Compound & Space group & Case & Functional & Result \\
\hline
monoclinic Ca$_2$TiSnO$_6$ (calcium titanium tin oxide) & P2$_1$/c & Sb$_{\mathrm{Ti}}$ defect & the study of a defect (r²SCAN, against HSE06's band edges) & formation energy of the defect with the Fermi level at mid-gap, under growth conditions that favour it -0.86 eV \\
hexagonal ordered AlSb$_{0.5}$As$_{0.5}$ & P6$_3$mc & H$_{\mathrm{i}}$ defect & the study of a defect (r²SCAN+rVV10, against HSE06's band edges) & formation energy of the defect with the Fermi level at mid-gap, under growth conditions that favour it 1.52 eV \\
rhombohedral CdSnTe$_2$ (cadmium tin telluride) & R3m & H$_{\mathrm{i}}$ defect & the study of a defect (r²SCAN+rVV10, against HSE06's band edges) & formation energy of the defect with the Fermi level at mid-gap, under growth conditions that favour it 1.56 eV \\
chalcopyrite AgInSe$_2$ & - & H$_{\mathrm{i}}$ defect & the study of a defect (r²SCAN, against HSE06's band edges) & formation energy of the defect with the Fermi level at mid-gap, under growth conditions that favour it 1.20 eV \\
OsAs4 & P21/c & interstitial H & the study of a defect (r²SCAN+rVV10, against HSE06's band edges) & formation energy of the defect with the Fermi level at mid-gap, under growth conditions that favour it 1.14 eV \\
orthorhombic Ge1 Pt1 Se1 & Pca2$_1$ & H$_{\mathrm{i}}$ defect & the study of a defect (r²SCAN+rVV10, against HSE06's band edges) & formation energy of the defect with the Fermi level at mid-gap, under growth conditions that favour it 1.51 eV \\
antifluorite Rb$_2$O & - & N$_{\mathrm{O}}$ defect & the study of a defect (r²SCAN, against HSE06's band edges) & formation energy of the defect with the Fermi level at mid-gap, under growth conditions that favour it 3.03 eV \\
half-Heusler HfCoSb & F-43m & Fe$_{\mathrm{Co}}$ defect & the study of a defect (r²SCAN, against HSE06's band edges) & formation energy of the defect with the Fermi level at mid-gap, under growth conditions that favour it 0.24 eV \\
LiCdGaS3 & Cc & P on S's site & the study of a defect (r²SCAN+rVV10, against HSE06's band edges) & formation energy of the defect with the Fermi level at mid-gap, under growth conditions that favour it 1.03 eV \\
CuGe2N3 & Cmc21 & C on N's site & the study of a defect (r²SCAN, against HSE06's band edges) & formation energy of the defect with the Fermi level at mid-gap, under growth conditions that favour it 1.85 eV \\
monoclinic CuCdAlTe$_3$ (copper cadmium aluminum telluride) & Cm & Be$_{\mathrm{Al}}$ defect & the study of a defect (r²SCAN+rVV10, against HSE06's band edges) & formation energy of the defect with the Fermi level at mid-gap, under growth conditions that favour it -0.18 eV \\
tetragonal Co4 Hf2 Sb4 Sc1 Ta1 & P-42m & Fe$_{\mathrm{Co}}$ defect & the study of a defect (r²SCAN, against HSE06's band edges) & formation energy of the defect with the Fermi level at mid-gap, under growth conditions that favour it 0.71 eV \\
CaBiO(PO4) & P21/c & Si on P's site & the study of a defect (r²SCAN, against HSE06's band edges, with one trapped carrier's self-interaction removed) & formation energy of the defect with the Fermi level at mid-gap, under growth conditions that favour it 0.51 eV \\
Tl4UO5 & I4/m & N on O's site & the study of a defect (r²SCAN, against HSE06's band edges) & formation energy of the defect with the Fermi level at mid-gap, under growth conditions that favour it 2.93 eV \\
tetragonal CsMgTaO$_4$ (cesium magnesium tantalum oxide) & I-4 & Al$_{\mathrm{Mg}}$ defect & the study of a defect (r²SCAN, against HSE06's band edges, with one trapped carrier's self-interaction removed) & formation energy of the defect with the Fermi level at mid-gap, under growth conditions that favour it -1.45 eV \\
orthorhombic LiMg$_3$AlTe$_5$ (lithium magnesium aluminum telluride) & C222 & Na$_{\mathrm{Mg}}$ defect & the study of a defect (r²SCAN, against HSE06's band edges, with one trapped carrier's self-interaction removed) & formation energy of the defect with the Fermi level at mid-gap, under growth conditions that favour it 0.37 eV \\
HfSiO4 & Cmcm & interstitial Na & the study of a defect (r²SCAN, against HSE06's band edges, with one trapped carrier's self-interaction removed) & formation energy of the defect with the Fermi level at mid-gap, under growth conditions that favour it -1.02 eV; mid-gap formation enthalpy ΔH$_f$ of the Na interstitial (Δμ_Na = 0 relative to the element) -2.19 eV \\
orthorhombic Bi2 Ge1 O5 & Cmc2$_1$ & In$_{\mathrm{Ge}}$ defect & the study of a defect (r²SCAN, against HSE06's band edges, with one trapped carrier's self-interaction removed) & formation energy of the defect with the Fermi level at mid-gap, under growth conditions that favour it 0.67 eV \\
monoclinic Al1 Be1 Ga1 Li2 S5 & C2 & P$_{\mathrm{S}}$ defect & the study of a defect (r²SCAN+rVV10, against HSE06's band edges) & formation energy of the defect with the Fermi level at mid-gap, under growth conditions that favour it 1.41 eV \\
monoclinic Ag1 In1 O7 P2 & P2$_1$/c & Si$_{\mathrm{P}}$ defect & the study of a defect (r²SCAN, against HSE06's band edges, with one trapped carrier's self-interaction removed) & formation energy of the defect with the Fermi level at mid-gap, under growth conditions that favour it 0.86 eV \\
rhombohedral Cs$_3$Ag$_3$Sb$_2$ (cesium silver antimonide) & R-3m & Pd$_{\mathrm{Ag}}$ defect & the study of a defect (r²SCAN+rVV10, against HSE06's band edges, with one trapped carrier's self-interaction removed) & formation energy of the defect with the Fermi level at mid-gap, under growth conditions that favour it 0.77 eV \\
tetragonal Cu1 Li1 Mg1 S4 Si1 & I-4 & Ni$_{\mathrm{Cu}}$ defect & the study of a defect (r²SCAN, against HSE06's band edges) & formation energy of the defect with the Fermi level at mid-gap, under growth conditions that favour it 0.94 eV \\
monoclinic Al1 Ba1 O6 Pr1 Ti1 & P2$_1$/m & Na$_{\mathrm{i}}$ defect & the study of a defect (r²SCAN, against HSE06's band edges, with one trapped carrier's self-interaction removed) & formation energy of the defect with the Fermi level at mid-gap, under growth conditions that favour it 3.11 eV; mid-gap formation enthalpy ΔH$_f$ of the Na interstitial (Δμ_Na = 0 relative to the element) 3.11 eV \\
monoclinic Mg2 N4 Si1 Sn1 & Pc & Al$_{\mathrm{Sn}}$ defect & the study of a defect (r²SCAN+rVV10, against HSE06's band edges, with one trapped carrier's self-interaction removed) & formation energy of the defect with the Fermi level at mid-gap, under growth conditions that favour it 0.77 eV \\
tetragonal ordered Mg$_{0.5}$Zn$_{0.5}$O & P4/mmm & Cu$_{\mathrm{Mg}}$ defect & the study of a defect (r²SCAN, against HSE06's band edges) & formation energy of the defect with the Fermi level at mid-gap, under growth conditions that favour it 0.73 eV \\
trigonal Br1 Cl3 Ge1 Mg1 Se1 Zn1 & P3m1 & S$_{\mathrm{Cl}}$ defect & the study of a defect (r²SCAN+rVV10, against HSE06's band edges, with one trapped carrier's self-interaction removed) & formation energy of the defect with the Fermi level at mid-gap, under growth conditions that favour it 0.03 eV \\
hexagonal B1 C1 Na1 & P6$_3$/mmc & H$_{\mathrm{i}}$ defect & the study of a defect (r²SCAN, against HSE06's band edges) & formation energy of the defect with the Fermi level at mid-gap, under growth conditions that favour it 2.04 eV \\
Li3TeF & Pm-3m & interstitial H & the study of a defect (r²SCAN+rVV10, against HSE06's band edges) & formation energy of the defect with the Fermi level at mid-gap, under growth conditions that favour it 2.39 eV \\
hexagonal As1 B1 & P6$_3$mc & H$_{\mathrm{i}}$ defect & the study of a defect (r²SCAN, against HSE06's band edges) & formation energy of the defect with the Fermi level at mid-gap, under growth conditions that favour it 3.06 eV \\
rhombohedral YAl$_3$S$_6$ (yttrium aluminum sulfide) & R3 & Be$_{\mathrm{Al}}$ defect & the study of a defect (r²SCAN, against HSE06's band edges) & formation energy of the defect with the Fermi level at mid-gap, under growth conditions that favour it 0.36 eV \\
Mg3SbN & Pm-3m & interstitial H & the study of a defect (r²SCAN+rVV10, against HSE06's band edges) & formation energy of the defect with the Fermi level at mid-gap, under growth conditions that favour it 1.53 eV \\
tetragonal CdZnBe$_2$Te$_4$ (cadmium zinc beryllium telluride) & I-4 & H$_{\mathrm{i}}$ defect & the study of a defect (r²SCAN+rVV10, against HSE06's band edges) & formation energy of the defect with the Fermi level at mid-gap, under growth conditions that favour it 1.80 eV \\